| Crystal | Space group | System | Method | Result |
|---|---|---|---|---|
| trigonal Ti2As | #157 | niobium at the titanium position (12-fold site), 1 out of 18 | hybrid DFT (HSE06) | electronic DOS in a window of about ±0.4 eV centered on the Fermi energy 0.628 states/eV per atom |
| orthorhombic FeAl3Si2 | #60 | - | optB86b-vdW | electronic DOS in a window of about ±0.4 eV centered on the Fermi energy 0.259 states/eV per atom |
| tetragonal Zr2FePd9 | #123 | - | DFT-PBEsol | electronic DOS in a window of about ±0.4 eV centered on the Fermi energy 0.495 states/eV per atom; degree of spin polarisation around E_F -33.29 %; maximum local spin moment 3.450 Bohr magnetons |
| cubic Bi2Pd | #225 | antimony at the bismuth position, 1 out of 16 | vdW-DF3-opt1 | electronic DOS in a window of about ±0.4 eV centered on the Fermi energy 0.394 states/eV per atom |
| monoclinic Pd2Au2Cu | #12 | cadmium at the palladium position (next to 7 Au, 3 Cu and 2 Pd), dopant: Cd, 8.33% | hybrid DFT (HSE06) | electronic DOS in a window of about ±0.4 eV centered on the Fermi energy 0.264 states/eV per atom |
| cubic ordered Mg0.75Cd0.25Te | #221 | - | DFT-PBEsol | electronic DOS in a window of about ±0.4 eV centered on the Fermi energy 0.240 states/eV per atom; Voigt–Reuss–Hill shear modulus 29.37 GPa; Young's modulus (Voigt–Reuss–Hill average) 74.21 GPa; highest Gamma-point phonon wavenumber of the calculated cell 170.4 cm-1; energy of mixing ΔE_mix (reference states: CdTe and MgTe, both in space group Fm-3m) 7.751 meV atom⁻¹; Poisson's ratio ν_H in the Hill approximation 0.263 |
| tetragonal Sc9ZrAl2 | #123 | tin at the aluminum position, 1 out of 4 | DFT (LDA) | electronic DOS in a window of about ±0.4 eV centered on the Fermi energy 1.369 states/eV per atom |
| trigonal W2MoSiC4 | #156 | germanium at the carbon position (next to 3 Mo and 1 W), 1 out of 16 | DFT-PBEsol | electronic DOS in a window of about ±0.4 eV centered on the Fermi energy 0.455 states/eV per atom |
| WMoRu3Co3 | P-6m2 | Fe substituting for Ru, 1 in 9 | hybrid DFT (HSE06) | electronic DOS in a window of about ±0.4 eV centered on the Fermi energy 0.451 states/eV per atom |
| monoclinic Cu2ZnAl2 | #13 | magnesium at the zinc position, 1 out of 6 | r2SCAN+D3(BJ) | electronic DOS in a window of about ±0.4 eV centered on the Fermi energy 0.228 states/eV per atom |
| L1₂-ordered Pt3Ag | - | rhodium at the silver position, 1 out of 8 | DFT-PBEsol | electronic DOS in a window of about ±0.4 eV centered on the Fermi energy 1.006 states/eV per atom |
| Sc2Pd2Pb | P4/mbm | neutral N interstitial, 30-atom cell | r2SCAN+SOC | electronic DOS in a window of about ±0.4 eV centered on the Fermi energy 0.505 states/eV per atom |